Calculated properties

The band of the antisymmetric B-H stretch of BH2 bonded to C and Si (one mode per cell) at the reacting site after the step BH3(g) → BH2* + H* (at the two atoms of one dimer (bare Si and bare C)) on clean 2×1-reconstructed Si(001) surface (computational cell 2.4 nm² in area) was studied in rev-vdW-DF2 (remark: the product may have lower forms), where its mean length of the stretching bonds equals 1.206 Å.

A defect pair of nitrogen replacing oxygen and sulfur replacing oxygen in α-quartz silica (charge 0, spin 1/2, about C1 symmetry, nucleus: S with 2 Si at 2.09 Å, part of the defect, 2.78 Å from the atom with the most spin) was studied in HSE06 (remark: the isotropic part lacks core polarization), where its isotropic ³³S hyperfine coupling a equals 31.1 MHz and its axial ³³S hyperfine coupling b (A∥ = a + 2b) equals 17.1 MHz.

A defect pair of iron replacing gallium and fluorine in an interstitial position in α-gallium nitride (charge -1, spin 5/2, about Cs symmetry, nucleus: Ga with 4 N at 1.94 to 1.96 Å, 3.2 Å from the atom with the most spin, mean of 3 alike) was studied in HSE06, where its quadrupole coupling eQVzz/h of ⁶⁹Ga equals -2.85 MHz, its field-gradient asymmetry η equals 0.70, its net spin on the atom (in its Voronoi cell) equals 0.008 electrons, its net s spin on the atom (in its PAW sphere) equals 0.002 electrons, its net p spin on the atom (in its PAW sphere) equals 0.004 electrons and its net d spin on the atom (in its PAW sphere) equals 0.003 electrons.

Within PBEsol ΔSCF on r²SCAN+rVV10 geometries, a surface Hf atom (bonded to 6 O; 1.5 Å below the adsorbate-free surface's top heavy atom) beside reacted Zr(NMe2)4 (turned into C8H26N4Zr (with H2 from the slab, on O)) on hydroxylated monoclinic HfO2(001), with 7.6 bridging OH per nm² (coverage 0.95 per nm²) (remark: its lab check passed, but had no case like this; other products may be lower; less sure for a transition metal in a compound) is found to have a core-level Hf 4f7/2 binding-energy shift (relative to the substrate's own line) of -0.31 eV.

A defect pair of magnesium replacing boron and a nitrogen vacancy in cubic boron nitride (q = +1, S = 1/2, approximately C_3v symmetry) was studied in DD-PBE0 on HSE06 geometries, where its net spin on all the B atoms equals 0.59 electrons, its net spin on all the Mg atoms equals 0.16 electrons and its net spin on all the N atoms equals 0.24 electrons.

The O atom (of those within 4 Å) whose 1s level changes most at an O vacancy holding one H (charge -1; with two electrons trapped on metals) in amorphous multicomponent oxide with In, Ga and Zn cations in a mole ratio of 1:1:4 was studied in LAK ΔSCF on r²SCAN geometries (remark: not checked against measurements; a learned potential made the glass; without the cell's charged background, about 0.2 eV higher per unit of positive charge; most sites may ionize in a larger cell; some sites include a lasting rearrangement of the glass; most sites are probably less stable than at charge +1), where its core-level O 1s binding-energy shift (relative to its element's mean in the defect-free film, mean over 22 sites) equals -0.41 eV, its core-level O 1s binding-energy shift (relative to its element's mean in the defect-free film, lowest of 22 sites) equals -1.47 eV, its core-level O 1s binding-energy shift (relative to its element's mean in the defect-free film, highest of 22 sites) equals 0.67 eV, its core-level O 1s binding-energy shift (relative to its element's mean in the defect-free film, mean over the 3 sites where it's bonded to 1 In, 1 Ga and 2 Zn) equals -0.08 eV and its core-level O 1s binding-energy shift (relative to its element's mean in the defect-free film, mean over the 4 sites where it's bonded to 1 In and 3 Zn) equals -1.05 eV.

A gallium vacancy in cubic gallium phosphide (total spin moment of 1 μB in the -2 charge state and 0 μB in the -3 charge state) was studied in r²SCAN + one-dimensional multiphonon theory with HSE06 coupling (remark: the carrier changes its orbital on the way; from an extrapolated curve; other routes probably dominate; such values missed their lab check badly, and real capture can be far faster), where its direct multiphonon capture cross-section at 300 K (electron capture at charge -2) equals 3e-24 cm².

Within r²SCAN, a Ga atom (neighbours O at 1.88, 1.88, 1.89 and 1.90 Å; nearest metal Ga at 2.97 Å; 3.92 Å from the defect) at an O vacancy (charge +2; the missing O was bonded to 3 Ga; nearest metals Ga at 1.9 Å, Ga at 1.9 Å, Ga at 2.0 Å, Ga at 3.5 Å and Ga at 3.6 Å) in indium gallium oxide (amorphous, 1 In per 5 Ga) (remark: not checked against measurements; a learned potential made the glass; without the cell's charged background, about 0.2 eV higher per unit of positive charge; with the core hole its sign may differ) is found to have an initial-state Ga 1s binding-energy shift (relative to its element's mean in the defect-free film) of 0.61 eV and an initial-state Ga 1s binding-energy shift (relative to the same atom without the defect) of 0.85 eV.

Within PBEsol, the band of the rock of CH3 bonded to Al (the higher in wavenumber of 2 such; 2 modes per cell) at the reacting site after the step O-H* + AlMe3 → O-AlMe2* + CH4 on amorphous InGaZnO4 surface model (OH coverage = 6.9 nm⁻²) (computational cell 1.2 nm² in area) (remark: such values missed their lab check in r2SCAN+rVV10; one small patch, and a learned potential made the glass; the product may have lower forms) is found to have a harmonic wavenumber (intensity-weighted mean) of 680 cm-1.

Within RPBE//rev-vdW-DF2, the reaction Ru(acac)2(CO)2* → Ru(CH3C(O)CC(CH3)O)(acac)(CO)2* + H* on Al-terminated RuAl(100) precovered with 4.3 C2H5 per nm² (1.61 nm² cell, acac: acetylacetonate) (remark: any barrier to entering the layer is left out) is found to have an energy of the transition state relative to the gas-phase reactant of 3.38 eV.

N_O-H complex near the a-HfO2/a-In3GaZn2O8 interface (2.6 angstroms inside the In3GaZn2O8 (amorphous) from interface 1) was studied in HSE06 (remark: one site in one model; the passivant doesn't stay bonded at the defect), where its net spin moment (charge state +6) equals 0.00 μB.

Within r²SCAN+rVV10, the reaction O(surface) + 2 HF(g) → 2 F(surface) + H2O(g) on hexagonal La2O3(0001) surface, bare to begin with, after 0.8 O per nm² were each replaced by 2 F (periodic surface cell, 1.20 nm² in area) (remark: not checked against measurements) is found to have a mean reaction energy (from zero up to this coverage) of -2.46 eV.

scandium-doped HfO2 in the polar Pca2_1 phase, Sc on 6.25% of cation sites with compensating V_O on 1.56% of O sites (biaxially strained (+2%) (111) film, single Hf30Sc2O63 SQS, coherent polarization reversal through the tetragonal structure) was studied in r²SCAN+rVV10, where its volume per cation site (at the transition state) equals 33.60 Å³ and its computed band gap (at the transition state) equals 4.37 eV.

A Zn atom (bonded to 4 O; 3.20 Å from the defect) at an O vacancy with one H 2.3 Å away (charge -1; as H on metal; the missing O was bonded to 1 Ga and 3 Zn; the metals nearest to the vacant site are Ga at 1.5 Å, Zn at 1.7 Å, Zn at 1.7 Å, Zn at 2.6 Å and In at 3.4 Å) in amorphous multicomponent oxide with In, Ga and Zn cations in a mole ratio of 1:3:6 was studied in LAK on r²SCAN geometries (remark: such values missed their lab check; a learned potential made the glass; metals trap two of the electrons, and in HSE06 such forms are almost never as stable as charge +1), where its quadrupole coupling C_Q of ⁶⁷Zn equals -17.4 MHz.

Within PBEsol, metastable Al3Sc(111)/N-terminated wurtzite AlN(000-1) coincidence interface with Cl substituting for Sc (interfacial solute density of one atom per 1.16 nm², 4:13 surface cells in coincidence at 13.9°, AlN side strained by 3.2% and 3.2%) (remark: the same calculation in r2SCAN missed its lab check; an idealized interface, with no sites tried inside the AlN; the clean interface may be only metastable; the conductor would break within itself first; the fracture surfaces are metastable; includes a transfer of charge that parted faces wouldn't have) is found to have a Rice-Wang change in the work of separation per solute atom (negative if embrittling) (solute on the AlN fracture surface) of -0.57 eV.

Iron replacing boron in zinc-blende boron arsenide (neutral charge state with 1 unpaired electron) was studied in HSE06 (partly with r²SCAN force constants) + T-matrix (remark: not checked against measurements; leaves out scattering by the defect's spin or reorientation; rough, as its spin state depends on the k-points), where its lowest resonant phonon-scattering frequency (sharp or broad, from the scattering phase shifts) equals 1.6 THz.